Simulation summary

When a single rhodium adatom at an A-type step, with its square microfacet, on Au(111) is calculated with transition-state theory on RPBE with r²SCAN+rVV10's prefactor (remark: the same calculation in r2SCAN+rVV10 missed its lab check on barriers; the adatom is metastable, as it's lower once it enters or rearranges the surface), the adatom jump rate per path on the terrace at 25 °C is 2.2e+09 s⁻¹, the adatom jump rate per path on the terrace at 100 °C is 8.5e+09 s⁻¹ and the adatom jump rate per path on the terrace at 250 °C is 4e+10 s⁻¹.

We ran transition-state theory on r²SCAN+rVV10 on an isolated In atom adsorbed at the B-type ledge of Ir(111) (triangular microfacet geometry) (remark: this method missed its lab check on barriers; the program warned about an electronic state; only a scale, as the barrier is under 3 kT) and found that its adatom jump rate per path on the terrace at 100 °C is 9.5e+10 s⁻¹, its adatom jump rate per path on the terrace at 250 °C is 2e+11 s⁻¹ and its adatom jump rate per path on the terrace at 400 °C is 3e+11 s⁻¹.

When a single In adatom at a B step (with a triangular microfacet) of Pt(111) is calculated with transition-state theory on r²SCAN+rVV10 with PBEsol's prefactor (remark: this method missed its lab check on barriers; the slab's magnetism may be an artefact; only a scale, as the barrier is under 3 kT), the adatom jump rate per path on the terrace at 250 °C is 1e+11 s⁻¹ and the adatom jump rate per path on the terrace at 400 °C is 1.8e+11 s⁻¹.

When a single gold adatom at an A-type step, with its square microfacet, on Hf(0001) is calculated with transition-state theory on RPBE with PBEsol's prefactor (remark: the same calculation in r2SCAN+rVV10 missed its lab check on barriers; the slab's magnetism may be an artefact), the adatom jump rate per path on the terrace at 25 °C is 1.2e+08 s⁻¹, the adatom jump rate per path on the terrace at 100 °C is 8.1e+08 s⁻¹, the adatom jump rate per path on the terrace at 250 °C is 6.9e+09 s⁻¹ and the adatom jump rate per path on the terrace at 400 °C is 2.3e+10 s⁻¹.

When a single gold adatom at an A-type step, with its square microfacet, on Ru(0001) is calculated with transition-state theory on PBEsol (remark: the same calculation in r2SCAN+rVV10 missed its lab check on barriers), the adatom jump rate per path on the terrace at 25 °C is 1.2e+10 s⁻¹ and the adatom jump rate per path on the terrace at 100 °C is 2.8e+10 s⁻¹.

When a single aluminum adatom at a close-packed step of V(110) is calculated with transition-state theory on PBEsol (remark: the same calculation in r2SCAN+rVV10 missed its lab check on barriers; only a scale, as the barrier is under 3 kT), the adatom jump rate per path on the terrace at 250 °C is 3e+11 s⁻¹ and the adatom jump rate per path on the terrace at 400 °C is 4.8e+11 s⁻¹.

When a single indium adatom at an A-type step, with its square microfacet, on Pd(111) is calculated with transition-state theory on r²SCAN+rVV10 with PBEsol's prefactor (remark: this method missed its lab check on barriers; the slab's magnetism may be an artefact), the adatom jump rate per path on the terrace at 25 °C is 3.9e+10 s⁻¹.

We ran transition-state theory on RPBE with r²SCAN+rVV10's prefactor on a single silver adatom at an A-type step, with its square microfacet, on Al(111) (remark: the same calculation in r2SCAN+rVV10 missed its lab check on barriers; only a scale, as the barrier is under 3 kT) and found that its adatom jump rate per path on the terrace at 100 °C is 8.5e+10 s⁻¹, its adatom jump rate per path on the terrace at 250 °C is 1.9e+11 s⁻¹ and its adatom jump rate per path on the terrace at 400 °C is 2.9e+11 s⁻¹.

We ran transition-state theory on r²SCAN+rVV10 on an isolated W atom adsorbed at the B-type ledge of Mg(0001) (triangular microfacet geometry) (remark: this method missed its lab check on barriers; the search for paths was incomplete; the adatom is metastable, as it's lower once it enters or rearranges the surface; a saddle lies slightly off the traced path; functionals disagree on its spin; only a scale, as the barrier is under 3 kT) and found that its adatom jump rate per path on the terrace at 25 °C is 7.1e+10 s⁻¹, its adatom jump rate per path on the terrace at 100 °C is 1.2e+11 s⁻¹, its adatom jump rate per path on the terrace at 250 °C is 2.4e+11 s⁻¹ and its adatom jump rate per path on the terrace at 400 °C is 3.4e+11 s⁻¹.

We ran transition-state theory on RPBE with PBEsol's prefactor on a lone rhodium adatom at an A step on Rh(111) whose edge has zinc in every second site (remark: the same calculation in r2SCAN+rVV10 missed its lab check on barriers; the added element's arrangement is assumed; the prefactor is assumed, and may be tenfold off) and found that its adatom jump rate per path on the terrace at 25 °C is 2.7e+10 s⁻¹, its adatom jump rate per path on the terrace at 100 °C is 7.7e+10 s⁻¹ and its adatom jump rate per path on the terrace at 250 °C is 2.6e+11 s⁻¹.

When a single palladium adatom at an A-type step, with its square microfacet, on Re(0001) is calculated with transition-state theory on RPBE with r²SCAN+rVV10's prefactor (remark: the same calculation in r2SCAN+rVV10 missed its lab check on barriers), the adatom jump rate per path on the terrace at 25 °C is 1.7e+07 s⁻¹, the adatom jump rate per path on the terrace at 100 °C is 1.9e+08 s⁻¹, the adatom jump rate per path on the terrace at 250 °C is 2.9e+09 s⁻¹ and the adatom jump rate per path on the terrace at 400 °C is 1.3e+10 s⁻¹.

We ran transition-state theory on PBEsol with r²SCAN+rVV10's prefactor on a single Ni adatom at an A step (with a square microfacet) of Ag(111) (remark: the same calculation in r2SCAN+rVV10 missed its lab check on barriers; functionals disagree on its spin) and found that its adatom jump rate per path on the terrace at 25 °C is 8.1e+10 s⁻¹.